Calculated properties

formula	symmetry	system	theory	remark	result
diamond cubic Si	Fd-3m	Se on Si's site next to interstitial O, charge +1, spin 1/2, about Cs symmetry, nucleus: Si with 3 Si at 2.34 Å and 1 Se at 2.43 Å, 4.22 Å from the atom with the most spin	r2SCAN on HSE06 geometries	probably depends on the cell's size	atomic spin population (Voronoi partitioning) 0.068 electrons
beta-Ga$_2$O$_3$	-	Se substituting for O, O site in a shell of 4 Ga, mean radius 2.01 Å, charge states +6 and +5 with net moments of 0 μB and 1 μB respectively	DD-r2SCAN	it has rearranged away from the named sites; one charge is never the lowest (negative U); an unsure charge correction; such values missed their lab check	ΔE$_{rel}$ at q = +6, initial geometry q = +5 2.37 eV; Huang–Rhys factor in charge state +6, starting from the geometry of charge state +5 43; accepting-mode phonon energy ħΩ for charge state +6, along the +6/+5 configuration coordinate 53 meV; accepting-mode phonon energy ħΩ for charge state +5, along the +6/+5 configuration coordinate 32 meV
Mo deposition on an Mo(110) substrate by thermal ALD with sequential exposures to MoI$_4$ and then B$_2$H$_6$	-	doses: 10 Pa for 2 s then 100 Pa for 10 s, with 5 s purges	a mean-field microkinetic model on rev-vdW-DF2 (worse than guessing on published processes)	this model missed its lab check; no growth of Mo, with solid MoB2 favoured; that may be false, as this functional puts deposition too far uphill	net Mo loading per cycle at T = 200 °C 0.032 atoms/nm²
near-interface Ga vacancy, SiO$_2$ on the polar faces of Al$_{0.25}$Ga$_{0.75}$N	-	3.9 Å into the Al0.25Ga0.75N from interface 2, the N face, (000-1), of Al0.25Ga0.75N against SiO2, at a site bonded to 4 N, Fermi level at the VBM of Al0.25Ga0.75N, against α-Ga	DFT-r2SCAN	one site in one model; a broken-symmetry spin state; not checked against measurements	defect formation energy in charge state +1 7.15 eV
monoclinic ZrO2	P21/c	C on O's site next to Cl on O's site, charge 0, spin 1/2, on the O site with 4 Zr at a mean 2.21 Å and the O site with 3 Zr at a mean 2.09 Å, about C1 symmetry, nucleus: Zr with 6 O at 2.09 to 2.23 Å, 1 C at 2.27 Å and 1 Cl at 3.24 Å, 2.27 Å from the atom with the most spin	r2SCAN on HSE06 geometries	this charge is never the stable one; the isotropic part lacks core polarization; in a test radical the isotropic part was over 25% off the all-electron value	anisotropic component (A∥ − A$_{iso}$)/2 of the ⁹¹Zr hyperfine tensor -1.44 MHz
Si at the Σ13 (510)[001] STGB in fcc Al	-	1.22 nm² per solute atom	DFT-r2SCAN	only its sign was checked against measurements	effect of solute on work of separation, per solute atom, Rice-Wang (positive = cohesion-enhancing, negative = embrittling), ground-state solute site on either fracture surface -0.10 eV; change in work of separation per unit area (solute at its most stable site on either fracture surface) -0.01 J m⁻²
substitutional Cr on the Al site at the Σ3 (111)[1$\bar{1}$0] symmetric tilt grain boundary of CsCl-type RhAl	-	0.61 nm² per solute atom	RPBE	not checked against measurements	impurity segregation energy at the most favourable site with respect to a substitutional lattice site in bulk RhAl (negative = exothermic) 0.03 eV
SiCl$_4$* dissociation into SiCl$_3$* and Cl* on the Si-terminated (112) surface of tetragonal WSi$_2$ with 6.4 preadsorbed Br atoms per nm²	-	surface cell area 1.24 nm²	r2SCAN+rVV10//rev-vdW-DF2	the same calculation in rev-vdW-DF2 missed its lab check on clean surfaces' barriers; the layer has a lower arrangement that the search missed; the surface itself rearranges; counts from the reactant's rearranged layer; the top may be too high, as its layer is in a higher form than the reactant's	transition-state energy relative to the gas-phase reactant 1.63 eV
ScAl$_7$N$_8$	No. 8	interstitial Pd atom, chemically ordered alloy	r2SCAN with HSE06 band edges	a lower state may be missing; a charge may not be stable; a further charge may be stable	lowest value of q among the stable charge states -2 e
otherwise Cl-covered Ge(001) with a (2×1) reconstruction	-	reaction Ge2H6(g) → Ge2H5* + H* (dissociative adsorption) at the two atoms of one dimer (bare Ge and bare Ge), 2.56 nm² surface cell	HSE06-D3(BJ)//r2SCAN+rVV10 with a ωB97M-V cluster correction	r2SCAN+rVV10 missed its lab check on barriers	barrier height referenced to the adsorbed state 0.71 eV; apparent barrier referenced to separated reactants -0.20 eV; barrier for the reverse reaction 1.85 eV
amorphous Ga-Zn oxide (Ga:Zn = 2:1)	-	O atom (bonded to 2 Ga and 1 Zn at 1.81 to 1.94 Å), defect-free, quenched sample 5	HSE06 on r2SCAN geometries	such values missed their lab check; a learned potential made the glass	electric quadrupole coupling constant C_Q of the O-17 nucleus 5.19 MHz
AlN	-	B substituting for Al adjacent to Ca substituting for Al, charge +1, spin 1, about C1 symmetry, nucleus: Al with 4 N at 1.86 to 1.91 Å, 4.52 Å from the atom with the most spin	PBEsol on HSE06 geometries	-	aluminum-27 nuclear quadrupole coupling eQV_zz/h 5.27 MHz; atomic spin population (Voronoi partitioning) -0.001 electrons